First-principles data

Formula; System; Functional; Remark; Result
O vacancy with added Cl near the interface of amorphous Al2O3 on ZnO(11-20); at a depth of 0.5 Å in amorphous Al2O3 from interface 1; r²SCAN; "one site in one model; a lower structure may be missing; not checked against measurements"; "energy change upon passivation, with atoms supplied by or released as Cl2 molecules and the Fermi energy at the center of the ZnO bandgap (negative when exothermic) -0.10 eV; passivation reaction energy (negative if exothermic) from HCl, releasing 1/2 H2, Fermi level at mid-gap of ZnO 0.87 eV"
a Si dangling bond (backed by three O) with added Cl near the interface of SiO2 on Si(001) (model 2); 2.6 Å into the amorphous SiO2 from interface 1; HSE06; "one site in one model; the site was built around H, so may be tight; a lower structure may be missing; not checked against measurements"; "reaction energy ΔE for passivation with a reservoir of Cl2 molecules (Fermi level in the middle of the silicon band gap, negative when exothermic) -3.18 eV; reaction energy for passivation by HCl with release of 1/2 H2 (EF at Si mid-gap, negative = exothermic) -2.20 eV"
a regular Si-Si bond with added Cl near the interface of SiO2 on Si0.75Ge0.25(001) strained to Si; 1.6 Å into the Si0.75Ge0.25 from interface 1; r²SCAN; "one site in one model; the passivant doesn't stay bonded at the defect; its depth differs with its charge; not checked against measurements"; "energy change upon passivation, with atoms supplied by or released as Cl2 molecules and the Fermi energy at the center of the Si0.75Ge0.25 bandgap (negative when exothermic) -0.57 eV; passivation reaction energy (negative if exothermic) from HCl, releasing 1/2 H2, Fermi level at mid-gap of Si0.75Ge0.25 0.40 eV"
V_N–Cl pair near the SiO2/GaN heterointerface on the polar faces; 1.3 Å from the SiO2/Ga-face GaN(0001) interface (interface 1), on the GaN side; HSE06; "one site in one model; the defect moves or rebonds away from this site; includes a wider rearrangement of the stack; a lower state of another sort isn't counted; its rebonding leaves an atom further out short of a bond; not checked against measurements"; "energy change upon passivation, with atoms supplied by or released as Cl2 molecules and the Fermi energy at the center of the GaN bandgap (negative when exothermic) -0.82 eV; passivation reaction energy (negative if exothermic) from HCl, releasing 1/2 H2, Fermi level at mid-gap of GaN 0.16 eV"
a Ge dangling bond (backed by three Ge) with added Cl near the interface of GeO2 on Ge(001); 1.4 Å into the Ge from interface 2; r²SCAN; "one site in one model; the site was built around H, so may be tight; a lower structure may be missing; not checked against measurements"; "reaction energy ΔE for passivation with a reservoir of Cl2 molecules (Fermi level in the middle of the germanium band gap, negative when exothermic) -0.84 eV; reaction energy for passivation by HCl with release of 1/2 H2 (EF at Ge mid-gap, negative = exothermic) 0.13 eV"